DFT results

Ni at the Σ3 (111)[1-10] symmetric tilt grain boundary in bcc W, one solute atom per 0.70 nm² by PBEsol (remark: the same calculation in r2SCAN missed its lab check) -> solute segregation energy to the lowest-energy site from a substitutional site in bulk W (negative if bound) -1.86 eV